Calculated properties

We ran r²SCAN+rVV10 on a near-interface O vacancy in HfO2/SiO2/strained Si0.75Ge0.25(001) (in-plane lattice constant of Si) (0.3 Å into the Si0.75Ge0.25 from interface 1, the upper (001) face of Si0.75Ge0.25 against SiO2, total charge 0, reaction: Si-Si + H2S → Si-SH + H-Si) (remark: one path at one site in one model; an end point may not be fully relaxed; the path dips below its end; not checked against measurements) and found that its energy of the reaction-path end point relative to the neutral site and H2S at infinite separation is 0.16 eV. We ran dielectric-dependent r²SCAN hybrid on r²SCAN geometries on chromium on the silicon sublattice at the Si core of a basal 90° Shockley partial in hexagonal carborundum (SiC) (space group P6_3mc, #186) (4H polytype, Burgers vector 1/3⟨1-100⟩, line along ⟨11-20⟩, glide plane (0001), core structure: glide set, with the double-period reconstruction, one defect per 12.3 Å of line) (remark: the same calculation in r2SCAN missed its lab check in Si) and found that its defect–dislocation binding energy for q = 0, positive for attraction is 0.60 eV. When a vacancy of Zn next to a vacancy of Zn in zinc-blende ZnSe (space group F-43m) (charge -2, atom: Zn with 3 Se at 2.37 to 2.40 Å, 4.3 Å from the defect) is calculated with r²SCAN ΔSCF (remark: such values missed their lab check, which had only other elements), the Zn 2p core-level binding energy shift from the defect-free crystal is 0.18 eV, the initial-state contribution to the Zn 2p core-level shift relative to the perfect crystal is 0.14 eV and the ΔE_B(Zn 2p) due to final-state effects (vs. the pristine host) is 0.04 eV. When an O atom (bonded to 1 In and 3 Zn; 3.71 Å from the defect) at an O vacancy holding two H (charge +2; as one H on metal and a hydroxyl; the missing O was bonded to 4 Zn; nearest metals Zn at 1.9 Å, Zn at 2.0 Å, Zn at 2.2 Å, Zn at 2.4 Å and Zn at 2.7 Å) in non-crystalline In-Zn oxide of metal composition In:Zn = 1:5 is calculated with LAK on r²SCAN geometries (remark: such values missed their lab check; a learned potential made the glass), the NQCC C_Q for ¹⁷O is 2.49 MHz. We ran DFT-PBEsol on the band of the Ga-N stretch of NH2 bonded to Ga (4 modes per cell) at the reacting site before the step N-H* + HfCl4 → N-HfCl3* + HCl on (10-10) face of GaN whose topmost Ga atoms each carry one NH2 and whose topmost N atoms each carry one H (1.0 nm² cell) (remark: not checked against measurements; rough, from few k-points) and found that its sum of the two in-plane components of the infrared intensity per cell is 260 km/mol. We ran r²SCAN+rVV10//rev-vdW-DF2 on ZrBr adsorbed on Si-terminated ZrSi2(021) (c < a < b) (remark: the same calculation in rev-vdW-DF2 missed its lab check) and found that its reaction energy of formation from solid zirconium, gaseous HBr and gaseous H2 is -3.04 eV. When InAlP2, P-4m2 phase, with 6.25% of P replaced by O (1.4 × 10^21 cm^-3) (ordered alloy, periodic array of neutral dopants, at the undoped r2SCAN lattice, no spin-orbit coupling) is calculated with DFT (r2SCAN) (remark: not checked against measurements), the theoretical average energy above E_V of the second-lowest majority-spin defect band in the gap is 2.03 eV, the theoretical lowest energy of the second-lowest majority-spin impurity band in the forbidden gap, measured from the valence-band maximum is 1.90 eV, the theoretical upper band edge of the second-lowest majority-spin defect band in the gap, relative to the valence band top is 2.25 eV, the filling fraction of the second-lowest in-gap impurity band in the majority-spin channel is 0.0 %, the share on O of the second-lowest majority-spin impurity band in the gap is 3 % and the weight of the second-lowest majority-spin in-gap impurity band on the atoms neighboring O is 50 %. We ran RPBE on r²SCAN geometries on Sb diffusion via vacancies in cubic cobalt disilicide (CoSi2) (space group Fm-3m, #225) (on Si's site, paired with a vacancy of Si) (remark: not checked against measurements; an upper bound; activation energies built on it missed their lab check) and found that its barrier to long-range 3D migration is 1.58 eV and its maximum saddle-point energy of the dopant-moving jumps, with the lowest dopant–vacancy pair as zero is 1.15 eV. When S on O's site next to Si on Hf's site in monoclinic HfO2 (space group P21/c) (charge 0, on the O site with 4 Hf at 2.14 to 2.25 Å) is calculated with DFT (r2SCAN), the q_Bader(O) for one atom 2.0 Å from the defect center is -1.44 e, the O Bader charge (mean of 2 atoms, 2.2 Å from defect centre) is -1.48 e, the q_Bader(O) for one atom 2.5 Å from the defect center is -1.29 e, the Bader charge on a single O atom at 2.7 Å from the defect centre, the lower of 2 distinct values there is -1.45 e, the net Bader charge of one oxygen atom located 2.7 Å from the center of the defect, for the higher-valued of 2 kinds of site there is -1.28 e and the q_Bader(Hf) for one atom 3.1 Å from the defect center is 2.59 e. We ran DD-PBE0 on HSE06 geometries on an Ag substitutional on In in cubic indium sesquioxide (charge +1, spin 1/2, on the In site with 6 O at a mean 2.18 Å, about Ci symmetry, nucleus: In with 6 O at 2.12 to 2.26 Å, 3.37 Å from the atom with the most spin, mean of 2 alike) (remark: the isotropic part lacks core polarization) and found that its ¹¹⁵In isotropic hyperfine constant is -50.6 MHz and its ¹¹⁵In anisotropic HF coupling A_aniso (A∥ = A_iso + 2A_aniso) is 0.73 MHz. We ran DFT (r2SCAN) on the Mg-C pair (Mg on Mo's site and interstitial C) in Mo (space group Im-3m) (108-site supercell, 3.50 Å apart, sharing 2 host neighbours, C beside 6 Mo) and found that its closest C-Mo contact is 1.95 angstrom. We ran HISS on an N vacancy with added S near the interface of SiO2 on the polar faces of GaN (1.3 Å into the GaN from interface 1, the Ga face, (0001), of GaN against SiO2) (remark: one site in one model; the same calculation in HSE06 missed its lab check) and found that its 0/-1 trap level above the GaN valence band edge is 3.77 eV. We ran HSE06 on r²SCAN+rVV10 geometries on P21/c ZrO2 with 6.25% of the cations replaced by Sn (clamped to the polar phase's (111) plane at -2% biaxial strain, in its own lowest orientation, one quasi-random Zr30Sn2O64 cell) (remark: not checked against measurements; the monoclinic phase is strongly distorted) and found that its theoretical band gap (counting any defect levels) is 5.59 eV. We ran DFT (r2SCAN) on an In atom (bonded to 6 O; 3.15 Å from the defect) at interstitial H (charge +1; as a hydroxyl; nearest metals In at 2.6 Å, Ga at 2.6 Å, In at 2.7 Å, In at 3.1 Å and In at 3.2 Å) in amorphous In-Ga-Zn-O (In:Ga:Zn = 2:1:3) (remark: not checked against measurements; a learned potential made the glass; includes a lasting rearrangement of the glass; without the cell's charged background, about 0.2 eV higher per unit of positive charge; with the core hole its sign may differ) and found that its initial-state indium 1s core-electron binding energy minus its mean value in the film without defects is -0.44 eV and its change in the atom's initial-state In 1s binding energy on introducing the defect is -0.06 eV. When the Si primary knock-on atom (PKA) in disilicon dinitride oxide (Si2N2O) (sinoite structure, axes c < b < a, bonded to 3 N and 1 O, 200-atom cell at 0 K, kicked about 3° off the line of one of its bonds, away from that neighbour, 68° from pointing at a bonded neighbour, 81° from the c axis, on a line that passes 1.6 Å from the N atom 0.7 Å ahead, one trajectory after a recoil of 42.8 eV) is calculated with DFT (r2SCAN) (remark: not checked against measurements), the max. PE over trajectory frames (perfect lattice taken as zero) is 34.74 eV. We ran r²SCAN molecular dynamics on the recoil ejection of H from the surface of Si0.5Ge0.5(100)-(2×1), with one H on each dimer atom, then modified (added HF: 3.3 per nm²) (kick along the outward normal to the H atom, which has 1 H-Ge bond to the surface and lies 1.79 Å below the highest atom, 1.22 nm² cell at 0 K, one trajectory after a recoil of 3.356 eV) and found that its potential energy gained by the system at time 2.25 fs is 1.06 eV, its potential energy gained by the system at time 5.28 fs is 2.36 eV, its potential energy gained by the system at time 9.82 fs is 2.86 eV, its potential energy gained by the system at time 16.24 fs is 3.07 eV and its potential energy gained by the system at time 24.46 fs is 3.15 eV.